Simulation summary

[r2SCAN] germanium, substitutional In, charge -1: distance from In to Ge (the 4 nearest Ge) = 2.56 Å, stretching force constant between In and Ge (the 4 nearest Ge) = 7.2 eV/Å²